First-principles data

InGaZnO4 quenched into the amorphous state at 3 K ps⁻¹, O atom (neighbours Ga at 1.88 Å (which has 4 O), Ga at 2.00 Å (3 O), Zn at 2.08 Å (4 O), Zn at 2.30 Å (4 O); 2.47 Å from the defect) at an O vacancy (charge 0; the missing O was bonded to 2 Ga and 2 Zn; nearest metals Ga at 1.5 Å, Zn at 1.8 Å, Zn at 1.9 Å, Ga at 2.4 Å and Zn at 3.5 Å), 1 eV smearing, energy calibration from the experimental ZnO peak position by r2SCAN with half a core hole (remark: not checked against measurements; a learned potential made the glass) → peak cross-section of the O K-edge absorption (the only peak) 1.39 Mb
amorphous indium gallium zinc oxide with an atomic ratio of In:Ga:Zn = 2:2:1, O atom (neighbours Ga at 1.85 Å (which has 4 O), Ga at 1.87 Å (5 O), Ga at 2.07 Å (5 O)), defect-free quenched configuration #3, spectral broadening 1 eV, measured ZnO peak used as the energy calibration standard by r2SCAN with half a core hole (remark: not checked against measurements; a learned potential made the glass) → peak cross-section of the O K-edge absorption (1st of 4 peaks) 1.30 Mb, peak cross-section of the O K-edge absorption (2nd of 4 peaks) 0.90 Mb, peak cross-section of the O K-edge absorption (3rd of 4 peaks) 0.81 Mb, peak cross-section of the O K-edge absorption (4th of 4 peaks) 0.43 Mb
amorphous In-Ga oxide (In:Ga = 1:1), O atom (neighbours In at 2.04 Å (which has 6 O), In at 2.14 Å (5 O), In at 2.15 Å (7 O); 3.4 Å from the defect) at an O vacancy (charge 0; the missing O was bonded to 1 In and 2 Ga; nearest metals Ga at 1.4 Å, Ga at 1.6 Å, In at 2.6 Å, In at 3.8 Å and In at 3.9 Å), 1 eV broadening, energy scale calibrated to ZnO's measured peak by r2SCAN with half a core hole (remark: not checked against measurements; a learned potential made the glass) → peak cross-section of the O K-edge absorption (1st of 4 peaks) 1.38 Mb, peak cross-section of the O K-edge absorption (2nd of 4 peaks) 0.97 Mb, peak cross-section of the O K-edge absorption (3rd of 4 peaks) 0.58 Mb, peak cross-section of the O K-edge absorption (4th of 4 peaks) 0.41 Mb
amorphous In-Ga-Zn oxide (In:Ga:Zn = 4:2:3), O atom (neighbours Zn at 1.98 Å (which has 4 O), Zn at 2.00 Å (4 O), In at 2.13 Å (6 O), Zn at 2.16 Å (5 O)), defect-free, quenched sample 4, 1 eV broadening, energy scale calibrated to ZnO's measured peak by LAK with a full core hole on r2SCAN geometries (remark: not checked against measurements; a learned potential made the glass) → peak cross-section of the O K-edge absorption (1st of 3 peaks) 1.07 Mb, peak cross-section of the O K-edge absorption (2nd of 3 peaks) 0.70 Mb, peak cross-section of the O K-edge absorption (3rd of 3 peaks) 0.50 Mb